compound, symmetry, functional, remark, mixing energy relative to FePd₃ and HfPd₃ in the Pm-3m structure [meV atom⁻¹]
trigonal HfFe₂Pd₉, #164, WC, not the ground state; doubtful: it includes the strain energy of another functional's geometry, 15.49